Calculated properties

We ran DFT-PBEsol on monoclinic La<sub>2</sub>Si<sub>2</sub>O<sub>7</sub> [C2/m, #12] (at 10 GPa) and found that its median energy of optical excitations is 10.25 eV. We ran SevenNet-0 (machine-learned potential) on ScAgZn6 [P4/mmm] (remark: doubtful: it relaxed to a cell whose proportions differ from the given one's by over 8%; without LO-TO splitting) and found that its maximum zone-center phonon frequency (no LO-TO splitting) is 185 cm^-1. We ran BLYP on tetragonal IrPtCuAl<sub>6</sub> [P4mm, #99] and found that its calculated electronic band gap is 0.00 eV. When Mg2ZnHgSe4 [Cm] is calculated with BEEF-vdW, the V/N is 27.4 A^3/atom.